one-shot HSE06 on r²SCAN+rVV10 orbitals and geometries gives a free-standing (100) film of 4 cation layers cut from body-centred tetragonal (P42/mnm) AlN (hkl relative to a 5.3 Å × 5.3 Å × 3.1 Å cell, unpassivated) (remark: not checked against measurements; the k-mesh can miss a band edge) a two-surface average ionization energy (IE) of 6.37 eV, an EA (average of both surfaces) of 2.03 eV and a calculated band-gap energy (counting any surface states) of 4.34 eV.
HSE06 on r²SCAN+rVV10 geometries predicts that cubic rocksalt (B1) GaN with zinc and hafnium substituting 12.5% and 12.5% of the cations, respectively (0 GPa, Ga<sub>36</sub>Zn<sub>6</sub>Hf<sub>6</sub>N<sub>48</sub> quasirandom supercell, single configuration) (remark: not checked against measurements) has an E<sub>VBM</sub> − E<sub>VBM</sub>(wurtzite), aligned at the anions of -0.01 eV and a lowest unoccupied level relative to that of the wurtzite phase, aligned at the anions of -0.27 eV.
ωB97X-D3(BJ) predicts that the transition state of the gas-phase oxidative addition IrCp(CO) + CH4 → IrH(CH3)Cp(CO) (S = 1 pathway) has a C-H distance (breaking bond) of 1.58 Å, a Mayer bond order of the breaking C–H bond of 0.36, a length of the forming Ir–C bond of 2.22 Å, a BO_Mayer(Ir–C) of the forming bond of 0.56, a length of the forming Ir–H bond of 1.60 Å and a BO_Mayer(Ir–H) of the forming bond of 0.63.
LAK predicts that half-Heusler BiNiMg (remark: not checked against measurements) has a total Fermi surface area, summed over both spins of 27.3 Å⁻², an average carrier speed at the Fermi level of 7.34 ×10⁵ m/s and a N(E<sub>F</sub>) of 0.477 states/(eV atom).
DLPNO-CCSD(T)/CBS//B3LYP-D4 plus ωB97M-V/SMD solvation gives the aqueous cleavage of the Ga-P bond of Ga(OH)2(H2O)-PH2 (a cluster model of GaP) by OH⁻ (3 further explicit waters, etchant at 1 mol/L, hydrolysis) (remark: this method missed its lab check; the metal has fewer neighbors than in many solids, so may react far more easily than its film; the metal may hold too few waters; ωB97M-V's barriers on metals are below measured ones) a maximum Gibbs energy rise from the reactants or any minimum to a later transition state at 25 °C of 95.0 kJ mol⁻¹ and a log10 of the per-bond transition state theory rate in s⁻¹ at 25 °C in 1 M etchant of -3.9.
rev-vdW-DF2 predicts that tBuNHNH2 adsorbed on bare Cu(111) (associative (non-dissociative) adsorption at 1.14 nm⁻²) has a d<sub>min</sub>(N_ads-Cu_surf) of 2.13 Å.
scalar-relativistic Hartree-Fock predicts that a neutral F atom interacting with a neutral Pt atom in vacuum (most stable electronic state found, E = 0 for the dissociated atoms) (remark: not checked against measurements) has a two-body interaction energy at 0.25 Å separation of 6744.3 eV, a two-body interaction energy at 0.3 Å separation of 4335.7 eV, a two-body interaction energy at 0.35 Å separation of 2894.2 eV, a two-body interaction energy at 0.4 Å separation of 2010.7 eV, a two-body interaction energy at 0.45 Å separation of 1439.3 eV and a two-body interaction energy at 0.5 Å separation of 1047.0 eV.
DFT (PBEsol) predicts that B3-type AlN with Ga at 50% cation-site occupancy (0 GPa, Al<sub>24</sub>Ga<sub>24</sub>N<sub>48</sub> quasirandom supercell, single configuration) (remark: not checked against measurements) has a ΔE relative to wurtzite of 21.7 meV per formula unit.
LC-ωPBE-D3(BJ)/SMD//B3LYP-D4 with no outer waters gives the aqueous conversion of [Ce(SO4)2(H2O)6]⁻ (tricapped trigonal prismatic, doublet, ligand bound by 3 sulfuryl O) to [Ce(SO4)2(H2O)5]⁻ (capped square antiprismatic, doublet, ligand bound by 4 sulfuryl O) (balanced by liquid water; ligand, in any protonation state: sulfate) (remark: not checked against measurements) a ΔG° at 25 °C of -9.1 kJ mol⁻¹.
r²SCAN+rVV10 predicts that the reaction HfCl4 → HfCl3* + Cl* at a full inhibitor layer of bis(dimethylamino)dimethylsilane (bound by SiMe2(NMe2)2 + H* → SiC4H12N* + C2H7N; 1.7 per nm²) on amorphous HfO<sub>2</sub> surface with an OH density of 6.7 nm⁻² (1.19 nm² supercell) (remark: not checked against measurements; includes a rearrangement of the surface; one patch of a glass that a learned potential made) has a transition-state level, with the zero of energy at the separated reactants of -1.24 eV, a transition-state energy relative to the adsorbed state of 0.96 eV, a shift of the transition-state energy by the inhibitor, inhibited less uninhibited surface, each at its best site of 1.03 eV and a reaction energy before product desorption, relative to the separated reactants of -1.35 eV.
ωB97M-V without VV10//ωB97X-D3(BJ) predicts that gaseous ZnEt2(NCMe) (name: (acetonitrile)diethylzinc) (remark: not checked against measurements) has a mean electronic polarisability at zero frequency of 16.2 Å3.
PBEsol + Boltzmann transport with a constant mean free path predicts that Al<sub>2</sub>SrGe<sub>2</sub> [P-3m1, No. 164] (relaxed using the r2SCAN functional) (remark: not checked against measurements; it has a gap, or nearly one, in some functional, so may be no metal) has a transverse Lorentz-force magnetoresistance Δρ/ρ (mean over three axes, B × MFP = 100 T nm) of 2.6 %, a transverse Lorentz-force magnetoresistance Δρ/ρ (mean over three axes, B × MFP = 1000 T nm) of 98 %, a longitudinal orbital MR (three-axis average, field × mean free path = 100 T nm) of 0.86 % and a longitudinal orbital MR (three-axis average, field × mean free path = 1000 T nm) of 16 %.
PBEsol ΔSCF on r²SCAN+rVV10 geometries gives an F atom (bonded to Ir of the surface; one of 2 alike) of reacted F2 (split into 2 × F (on Ir)) on uncovered (111) face of iridium (coverage 0.98 × 10¹⁴ cm⁻²) (remark: not checked against measurements; other products may be lower) a F 1s core-level shift vs. F-bonded F in gaseous F<sub>2</sub> (adsorbate-free surface work function added to the binding energy) of -9.26 eV.
PBE0-D3(BJ)//ωB97X-D3(BJ) gives the gas-phase insertion Si(CH3)3(N(CH3)2) + SiCl2 → CH3N(CH3)Si(CH3)2SiCl2CH3 (remark: the same calculation in ωB97M-V missed its lab check on activation energies) an activation enthalpy at 298 K relative to the separated reactants on the singlet surface of 62.8 kJ mol⁻¹.
ωB97M-V/C-PCM//B3LYP-D4 gives the cleavage of the Si–Cl bond in Si(SiH<sub>3</sub>)<sub>3</sub>–Cl (a cluster model of halogen-etched silicon) by HF in aqueous solution (explicit solvation by 3 further H2O, 1 mol dm⁻³ etchant, by an associative mechanism) (remark: this method missed its lab check; rough, as its top isn't a saddle; a lower path may exist) a maximum Gibbs energy rise from the reactants or any minimum to a later transition state at 25 °C of 64.0 kJ mol⁻¹ and a log10 of the per-bond transition state theory rate in s⁻¹ at 25 °C in 1 M etchant of 1.6.
r²SCAN+rVV10//rev-vdW-DF2 predicts that Al(N(CH<sub>3</sub>)<sub>2</sub>)F<sub>2</sub>* → AlF<sub>2</sub>* + N(CH<sub>3</sub>)<sub>2</sub>* on the Al-terminated Al<sub>3</sub>Ta(110) surface (remark: the same calculation in rev-vdW-DF2 missed its lab check) has a forward activation barrier from the adsorbed reactant of 1.18 eV and an energy of the activated complex relative to the reactant in the gas phase of -1.85 eV.
transition-state theory on ωB97M-V//r²SCAN+rVV10 predicts that the reaction [C4H7O2]* + Mo(CO)6 → [C4H7O2]Mo(CO)5* + CO at a full inhibitor layer of butanoic acid (bound by nPrCOOH + OH* → C4H7O2* + H2O; 4.5 per nm²), less one molecule per cell, on amorphous Al<sub>2</sub>O<sub>3</sub> surface with an OH density of 7.2 nm⁻² (A = 1.11 nm², P = 10 Pa) (remark: not checked against measurements; an unconfirmed saddle; one patch of a glass that a learned potential made; the reference layer relaxed to a lower form; the slab has a lower form; with estimated vibrations) has a log10 of the site-normalized net reaction rate in s⁻¹ at 150 °C, with competing channels neglected of -9.3, a log10 of the site-normalized net reaction rate in s⁻¹ at 250 °C, with competing channels neglected of -7.7 and a log10 of the site-normalized net reaction rate in s⁻¹ at 350 °C, with competing channels neglected of -6.6.
scalar-relativistic CCSD(T) gives an isolated pair of neutral K and Re atoms (lowest electronic state found, relative to the separate atoms) (remark: not checked against measurements) a two-body interaction energy at 0.45 Å separation of 2645.2 eV, a two-body interaction energy at 0.5 Å separation of 1899.8 eV, a two-body interaction energy at 0.6 Å separation of 1051.0 eV, a two-body interaction energy at 0.7 Å separation of 617.9 eV, a two-body interaction energy at 0.8 Å separation of 371.5 eV and a two-body interaction energy at 0.9 Å separation of 228.5 eV.
transition-state theory on optB88-vdW//r²SCAN+rVV10 (no better than guessing on published processes) gives the initial uptake of MoOF4 after the inhibitor bis(dimethylamino)dimethylsilane (100 Pa; a full layer wherever it stays) on bare Mo(110) surface relative to amorphous SiO<sub>2</sub> with 4.1 OH nm⁻² (precursor partial pressure 10 Pa) (remark: r2SCAN+rVV10 missed its lab check on sticking probabilities; first steps on ideal surfaces, not a film's selectivity; one patch of a glass that a learned potential made; the slab has a lower form; this approach missed its lab check on selectivity; uptake on Mo(110) is rough) a lg of the substrate-to-substrate uptake rate ratio, Mo(110) divided by SiO<sub>2</sub>, T = 250 °C of 6.6.
r²SCAN on r²SCAN+rVV10 geometries gives a surface Al atom (bonded to 6 Ni and 2 Al, and to N of the adsorbate; 0.6 Å above the adsorbate-free surface's top heavy atom) beside intact adsorbed HfCp(NMe2)3 on bare NiAl(110) (coverage 1.08 per nm²) an atoms-in-molecules (AIM) charge on Al in the ground state of 1.68 e and a Bader charge of Al with the core hole (hole charge included) of 0.36 e.
ωB97M-V//ωB97X-D3(BJ) gives the gas-phase dissociation PHBr⁺ → PBr + H⁺ (remark: not checked against measurements) a 0 K dissociation energy of 7.70 eV.
DD-r²SCAN gives the P<sub>O</sub> defect in monoclinic Ga<sub>2</sub>O<sub>3</sub> (lowest-energy configuration for each charge state) (remark: not checked against measurements) a ΔV<sub>rel</sub> (q = -1, E<sub>F</sub> = E<sub>V</sub>) of 14.9 Å3, a relaxation volume ΔV<sub>rel</sub> of the -1 charge state, Fermi energy at the conduction band edge of 7.7 Å3, a dE_f/dε_∥ ((001) biaxial strain, tension positive, charge state -1, E<sub>F</sub> = E<sub>VBM</sub>) of -135 meV/% and a slope of defect formation energy vs. tensile strain, uniaxial stress along [100], charge -1, Fermi level at the valence band edge of 4 meV/%.
r²SCAN+rVV10 gives polar o-HfO<sub>2</sub> with 50% of the cations replaced by Zr (all stresses relaxed to zero, one SQS model Hf<sub>16</sub>Zr<sub>16</sub>O<sub>64</sub>, homogeneous (not domain-wall) switching with polar and spacer layers swapped) (remark: another path to the same state is lower) a transition-state cell volume normalised by the number of cation sites of 35.77 Å3 and a calculated band-gap energy (at the transition state) of 5.22 eV.
HSE06 on r²SCAN geometries gives a Ga atom (neighbours O at 1.79, 1.83, 1.84 and 1.91 Å; nearest metal Ga at 2.68 Å; 4.39 Å from the defect) at an O vacancy (charge +1; the missing O was bonded to 3 Ga; nearest metals Ga at 1.7 Å, Ga at 2.4 Å, Zn at 3.3 Å, Zn at 3.4 Å and Ga at 3.5 Å) in amorphous GaZnO_x (Ga/Zn = 2/1) (remark: a learned potential made the glass; this form is never the stable one in HSE06) a site-projected s spin magnetisation (PAW sphere) of 0.004 electrons, a p-electron spin moment of the atom within its PAW sphere of 0.004 electrons and a net spin of d character in the atom's projector augmented-wave sphere of 0.000 electrons.
vdW-DF2 gives MoO<sub>2</sub>Cl<sub>2</sub>(ads) on bare β-phase Mo<sub>2</sub>N(001) (associative (non-dissociative) adsorption at 0.69 nm⁻²) (remark: the surface is metastable, as it has a lower form) a d<sub>min</sub>(O_ads-Mo_surf) of 2.02 Å.
r²SCAN+rVV10 predicts that the reaction Cl* + H* → HCl(g) (recombinative desorption) at neighbouring atoms of two dimers in one row (Si-Cl and Si-H) on otherwise H-covered Si(001)-2×1, with one Sn atom in the nearest like top site that isn't bonded to the site (2.36 nm² cell) (remark: not checked against measurements) has an energy of reaction to the separated products of 3.18 eV.
HSE06 (partly with r²SCAN force constants) + T-matrix gives interstitial Ni in zinc-blende BP [F-43m] (neutral) (remark: not checked against measurements) a phonon frequency at the scattering resonance of 2.8 THz.
LAK gives LiCu2Sn [P63/mmc] (r2SCAN structure) an average carrier speed at the Fermi level of 10.4 ×10⁵ m/s.
DFT (r2SCAN) gives a Zn atom (bonded to 4 O; 3.23 Å from the defect) at interstitial H (charge +1; as a hydroxyl; nearest metals Ga at 2.5 Å, Zn at 2.5 Å, Zn at 2.6 Å, Zn at 2.7 Å and In at 2.8 Å) in amorphous 1:1:4 indium-gallium-zinc oxide (remark: not checked against measurements; a learned potential made the glass; without the cell's charged background, about 0.2 eV higher per unit of positive charge; with the core hole its sign may differ) an initial-state Zn 1s core-level binding energy shift relative to the Zn average in the defect-free film of -0.35 eV and an initial-state Zn 1s core-level shift (CLS) from the same atom's binding energy in the pristine structure of 0.01 eV.
transition-state theory on HSE06-D3(BJ)//r²SCAN+rVV10 gives the reaction Ge-H* + PH3 → Ge-PH2* + H2 on Si0.5Ge0.5(100)-(2×1), with one H on each dimer atom (1.22 nm² cell, gas at 10 Pa) (remark: r2SCAN+rVV10 missed its lab check on sticking probabilities; one random arrangement of the alloy; with estimated vibrations) a common logarithm of the forward reaction rate coefficient (per second, from the adsorbed state) at 250 °C of -9.2.
LAK + Landauer transport predicts that Sn at the Σ13 (510)[001] symmetric tilt grain boundary in bcc Mo (substituting for Mo, 3.95 solute atoms per nm²) (remark: the same calculation in r2SCAN missed its lab check on pure metals' clean boundaries; may not be converged) has a change in specific resistance relative to the clean grain boundary of 0.416 fΩ m², a specific resistance of 1.04 fΩ m², a R̄ of 55.4 % and a specific Landauer conductance (per unit area) of 0.5325 ×10¹⁵ S/m².
r²SCAN+rVV10 gives one V atom on free-standing graphene with a divacancy whose 4 rim atoms are alternately substituted by N and O (at the transition state for crossing the sheet) an atom–sheet distance, measured from the sheet's mid-plane of 0.00 Å, a q<sub>Bader</sub>(V) of 1.36 e, a μ_V (Hirshfeld) of 2.73 Bohr magnetons, a total spin moment M<sub>tot</sub> of 3 Bohr magnetons, a shortest V–N interatomic distance of 1.93 Å and a shortest V–O interatomic distance of 1.97 Å.